Calculations on GaAu<sub>3</sub>Mg<sub>4</sub>(1 1 0) surface (space group P4/mmm, #123) (9.3 Å thick layer) with r2SCAN+SOC (remark: doubtful) yield a density of states within about 0.2 eV of the Fermi level of 0.300 states/eV per atom. Calculations on Ba<sub>Ca</sub> (q = 0) in CaBa (space group R-3m, #166) (32-atom cell, Ca-rich growth conditions) with HSE06 hybrid DFT (remark: doubtful: it includes the strain energy of another functional's geometry) yield a formation energy of -0.2 eV. Calculations on Sn<sub>2</sub>Ir<sub>2</sub>Ba (space group P4/nmm, #129) with rev-vdW-DF2 (remark: doubtful: it includes the strain energy of another functional's geometry) yield a formation energy of -0.5 eV per atom. Calculations on Bi<sub>3</sub>La<sub>4</sub>Te (space group I4/mmm, #139) with DFT (PBEsol) yield a density of states within about 0.4 eV of the Fermi level of 0.355 states/eV per atom, a shear modulus (Hill average) of 29.43 GPa, a Young's modulus (Hill average) of 75.05 GPa, an elastic constant C11 of 142.5 GPa, an elastic constant C12 of 12.32 GPa and an elastic constant C13 of 12.32 GPa. With MS2, we obtain for an ultrathin sheet of ZrHf<sub>4</sub>Se<sub>10</sub> (space group C2/m, #12) (2-layer stack) an electron affinity of 5.1 eV. With HSEsol, we obtain for W<sub>2</sub>Mo<sub>3</sub>Al<sub>2</sub> (space group R-3m, #166) a volume of 15 Å³ per atom. Calculations on Co<sub>2</sub>Fe<sub>5</sub>Mn(0 1 0) surface (space group Cmm2, #35) (3.9 Å thick layer) with HSE06 hybrid DFT yield a calculated band gap of 0.0 eV. Calculations on ZrIrCu (space group Cmcm) with DFT (PBEsol) yield a formation energy of -0.6 eV per atom. Calculations on SnHf<sub>2</sub>Se<sub>6</sub> (space group P-31m, #162) with rVV10 yield a volume of 26 Å³ per atom. With SevenNet-l3i5 (machine-learned potential), we obtain for ZnPt<sub>5</sub>Ti<sub>4</sub> (space group P4/mmm, #123) a volume of 16 Å³ per atom. With MACE-MPA-0 (machine-learned potential), we obtain for Al<sub>3</sub>PtFe<sub>2</sub> (space group P4/mmm, #123) (remark: without LO-TO splitting) a highest zone-center phonon frequency of 336 cm⁻¹. With r2SCAN+D3(BJ), we obtain for Y<sub>Nb</sub> (site 2 of 2) in NbSe<sub>2</sub> (niobium(IV) selenide) (space group P6<sub>3</sub>/mmc, #194) (1/12 substitution) a substitution energy of -0.7 eV. Calculations on the (001) surface of Pd2Au2Ag3 (space group C2/m) (12.5 Å film) with HSE06 hybrid DFT yield a density of states within about 0.2 eV of the Fermi level of 0.212 states/eV per atom. Calculations on Cd<sub>Te</sub> (q = 0) in Cd<sub>3</sub>S<sub>2</sub>Te (space group P6<sub>3</sub>mc, #186) (supercell size: 48 atoms) with MS1 (remark: doubtful) yield a net spin moment of the cell of 0.247 μB and a largest spin moment on one atom of 0.022 μB. With r2SCAN+D3(BJ), we obtain for an ultrathin sheet of Ti<sub>2</sub>ZrSe<sub>6</sub> (space group C2/m, #12) (2-layer stack) an ionization potential of 5.5 eV. Calculations on Al<sub>3</sub>NiTi<sub>2</sub> (space group P6<sub>3</sub>/mmc, #194) with DFT (PBEsol) (remark: doubtful) yield a net magnetic moment of 0.2 μB per atom.